substitutional Mo on the Al site at the Σ5 (210)[001] symmetric tilt grain boundary in L1₂-ordered Al3Sc, X_Al substitutional at the GB, distance to GB plane 3.9 Å, one X atom per 1.12 nm² by r2SCAN (remark: not checked against measurements) -> energy change on moving the solute from a substitutional site in bulk Al3Sc to the segregation site -0.37 eV
silicon substituted for aluminum at the coincidence-site-lattice (CSL) interface of Al3Sc(111) and Ru(0001), 1 solute per 0.87 nm², 3:13 surface unit cell match, twist angle 16.1°, Ru strain 2.7% and 2.7% by r2SCAN (remark: not checked against measurements; an idealized interface, with no sites tried inside the Ru) -> segregation energy at the most stable site, relative to a substitutional site in bulk Al3Sc (negative = favorable segregation) -0.42 eV
Cl-for-Sc substitution at the coincidence-site-lattice interface of Al3Sc(111) with O-terminated α-quartz SiO2(0001), solute at an Sc site, 0.8 Å from the interface plane, 0.87 nm² of interface per solute atom, matching 3:4 surface unit cells, rotated 30°, SiO2 at 1.7% and 1.7% strain by r2SCAN (remark: not checked against measurements; an idealized interface, with no sites tried inside the SiO2; the partner has distorted; a lower structure may exist; the solute relaxes over 1 Å off that site) -> energy change on moving the solute from a substitutional site in bulk Al3Sc to the segregation site -3.62 eV
Cl substituting for Sc at the Al3Sc(111)/N-terminated TiN(111) coincidence interface, on the most strongly compressed Sc site, 0.87 nm²/solute, 1:4 matched surface cells, rotated 0°, TiN strained by -3.4%/-3.4% by r2SCAN (remark: not checked against measurements; an idealized interface, with no sites tried inside the TiN; the solute relaxes over 1 Å off that site) -> energy change on moving the solute from a substitutional site in bulk Al3Sc to the segregation site 0.01 eV